Simulation summary

Crystal, Symmetry, Case, Theory, Remark, Result
B-Ta2O5, C2/c, interstitial Co, HSE06, -, "shortest Co–O bond length, q = +5 1.77 angstrom; shortest Co–O bond length, q = +4 1.78 angstrom; shortest Co–O bond length, q = +3 1.86 angstrom; shortest Co–O bond length, q = +2 1.95 angstrom; shortest Co–O bond length, q = +1 2.02 angstrom"
ordered Hf0.5Zr0.5O2, "P2_1, #4", "interstitial cobalt atom, atomically ordered alloy", HSE06, this charge state isn't settled, "shortest Co–O bond length, q = +5 1.80 angstrom; shortest Co–O bond length, q = +4 1.82 angstrom; shortest Co–O bond length, q = +3 1.84 angstrom; shortest Co–O bond length, q = +2 1.90 angstrom; shortest Co–O bond length, q = +1 1.94 angstrom; shortest Co–O bond length, q = 0 1.93 angstrom"